Simulation summary

Substitutional lithium on the silver site (site 2 of 4) in triclinic Ag4Al7 in P1, #1 (1 in 12) was studied in DFT (r2SCAN), where its substitution energy E_sub equals -0.49 eV.
A neutral silicon vacancy in tetragonal NbRh5Si in P4/mmm, #123 (28-atom cell) was studied in WC, where its DOS within ~0.4 eV of EF equals 0.906 states/eV per atom.
Within rev-vdW-DF2, a neutral xenon interstitial defect in trigonal NiAu2Sb6 in P-31m, #162 (27-atom cell, from the pure elements) (remark: doubtful: it includes the strain energy of another functional's geometry) is found to have a formation enthalpy of 3.06 eV.
the monoclinic Ba2Sr8Mg(001) surface in C2/m, #12 (8.7 Å film) was studied in DFT (r2SCAN), where its DOS within ~0.2 eV of EF equals 1.444 states/eV per atom.